non-crystalline La2O3, Au substitutional on La, site-averaged by HSE06 (remark: this method failed its lab check; a learned potential made the glass) => (+/0) defect level above the top of the valence band 0.74 eV, (+/0) defect level below the bottom of the conduction band 4.01 eV, (0/-) defect level above the top of the valence band 2.10 eV, (0/-) defect level below the bottom of the conduction band 2.65 eV, (-/2-) defect level above the top of the valence band 1.25 eV, (-/2-) defect level below the bottom of the conduction band 3.49 eV
non-crystalline TiO2, Nb substitutional on Ti, site-averaged by r2SCAN (remark: the same calculation in HSE06 failed its lab check; a learned potential made the glass) => (+/0) defect level above the top of the valence band 2.88 eV, (0/-) defect level above the top of the valence band 2.93 eV, (+/-) defect level above the top of the valence band 2.91 eV